Simulation summary

crystal & case & method & remark & reaction energy with the products still adsorbed, referenced to the separated reactants [eV] \\
\hline
amorphous HfO2 film surface with an areal OH density of 6.7/nm² & reaction MoCp2H2 → MoH(C5H5)2* + H* (MoCp2H2 = bis(cyclopentadienyl)dihydridomolybdenum), 1.19 nm² periodic slab model & rev-vdW-DF2//r²SCAN+rVV10 & not checked against measurements; one patch of a glass that a learned potential made & 0.42 \\